DFT results

With BEEF-vdW, we obtain for Sb_Cu in Ba₂CuO₃ (space group Immm) (1/5 substitution) (remark: doubtful: it includes the strain energy of another functional's geometry) a substitution energy of -0.8 eV. With r²SCAN+D3(BJ), we obtain for Ce₂O₂S (space group P3̄m1) (remark: doubtful: the average over energy may be far from the value at the Fermi level itself, and can even change the other way) a spin polarisation near the Fermi level of 98.78 %. With GGA-PBEsol, we obtain for a rutile vanadium dioxide(100) slab (space group P4₂/mnm) (t_film = 9.1 Å) a surface energy of 0.7 J/m2. With r²SCAN, we obtain for a PdGaAl(100) slab (space group I4mm) (t_film = 10.0 Å) a surface energy of 1.1 J/m2.